r2SCAN predicts that rubidium gold oxide (RbAuO2) in No. 63 has an E_f of -0.85 eV/atom.
r2SCAN gives intermetallic Rb2KAu7 in No. 156 a calculated density of 9.92 g/cc, an E_compound − E_competing phases of 51 meV atom⁻¹, a cohesive energy Ec of 2.90 eV/atom and a DOS(EF) of 0.24 per eV per atom.
r2SCAN predicts that potassium sodium indium bromide (K2NaInBr4) in No. 123 has a net magnetic moment μ of 0.00 Bohr magnetons per atom.
r2SCAN gives YCoC2 in Cc (remark: the magnetic order is undecided) a max. atomic moment of 0.30 μ_B, a Js of 0.00 T, an absolute DOS spin polarization at EF of 0.0 % and an E(lowest non-FM order) − E(FM) of -3 meV per magnetic atom.
HSE06 predicts that Cs2SbF5 in No. 107 has a volume of 25.1 Å^3/atom.
r2SCAN predicts that hafnium zirconium antimonide (HfZr4Sb4) in No. 162 has a calculated density of 8.59 g/cc, a cohesive energy Ec of 5.09 eV/atom and a DOS(EF) of 0.70 per eV per atom.
r2SCAN+U gives FeClF2 in Cc a calculated direct gap Eg^dir of 2.24 eV.
As measured, MoCl4 (C2/m) has a formation enthalpy of -504.2 kJ/mol (monoclinic, 298 K). r2SCAN+rVV10 gives molybdenum chloride (MoCl4) in No. 12 an E_f of -1.16 eV/atom.
r2SCAN+rVV10 predicts that potassium iron gold iodide (K2FeAuI6) in No. 14 has an E_f of -0.75 eV/atom.
rev-vdW-DF2 gives ordered GeSe0.5S0.5 in No. 26 a calculated density of 4.70 g/cc.
PBE gives zirconium arsenide (ZrAs) in No. 63 a net magnetic moment μ of 0.00 Bohr magnetons per atom.
r2SCAN+rVV10, under hydrostatic pressure gives BiAl2SbO6 in P-1 a B (hydrostatic compression) of 25 GPa.